Calculated properties

r2SCAN+rVV10 gives Fr2RbAs (P63/mmc) a calculated band gap of 0.00 eV.

r²SCAN gives Sr2Au4AlSn3 (P-4m2) a hyperbolic bandwidth of 0.00 eV and a mean interband ε″ (800–2500 nm) of 24.

r2SCAN+rVV10 gives GdErO2Br2 (P4mm) a first-neighbor distance r(Er–O) of 2.20 Å, a first-neighbor distance r(Gd–O) of 2.25 Å, a first-neighbor distance r(Gd–Br) of 3.15 Å and a first-neighbor distance r(Er–Br) of 3.16 Å.

r2SCAN+U gives Rb3Li2PuBr9 (P-3m1) a first-neighbor distance r(Li–Br) of 2.48 Å, a first-neighbor distance r(Pu–Br) of 2.76 Å and a first-neighbor distance r(Rb–Br) of 3.55 Å.

r²SCAN predicts that ordered Sr1.5Ca3.5Pt2 (C2/m) has an occupation n_5d per Pt atom of 9.5 and an occupied Pt 5d band center relative to the Fermi level of -2.90 eV.

r²SCAN gives Pd3AuIn (Cmcm) an ε2 at 3 eV excluding the intraband (Drude) term of 11 and an ε2 at 5 eV excluding the intraband (Drude) term of 5.1.

r²SCAN gives YSc2ZnC (P4/mmm) an elastic stiffness C11 of 187 GPa, an elastic stiffness C12 of 64.2 GPa, an elastic stiffness C13 of 29.8 GPa, an elastic stiffness C33 of 195 GPa, an elastic stiffness C44 of 60.8 GPa and an elastic stiffness C66 of 63.2 GPa.

r2SCAN+rVV10 predicts that TlAgAcCl5 (C2/c) has a calculated Eg (direct) of 3.91 eV and a calculated energy gap including spin-orbit interaction of 3.59 eV.

r²SCAN predicts that BaAsO3 (P1) has an E(VB) − E(VB−1) of 0.66 eV.

r2SCAN+U gives FeO (iron monoxide) (C2/c) an occupation n_3d per Fe atom of 6.2, a centre of gravity of the occupied Fe 3d states with respect to the top of the valence band of -3.48 eV, an occupation n_2p per O atom of 5.3 and a centre of gravity of the occupied O 2p states with respect to the top of the valence band of -4.24 eV.

r2SCAN shifted to the HSE06 gap gives ZnCm2(SO4)2(TeO3)2 (P-1) a n (λ = 589 nm, E at 32° to c) of 1.80, a refractive index at 589 nm in a direction 57° from the b axis of 1.86 and a principal refractive index at 589 nm (22° from a) of 1.89.

r²SCAN gives Zr2CuAl8 (P4/mmm) an electric field gradient Vzz at Zr of -0.88 ×10²¹ V/m², a ηQ(Zr) of 0.00, a magnitude of e²qQ/h at the Zr site of 3.76 MHz, a highest-frequency Zr NQR line of 1.13 MHz, an electric field gradient Vzz at Cu of 2.78 ×10²¹ V/m² and a ηQ(Cu) of 0.00.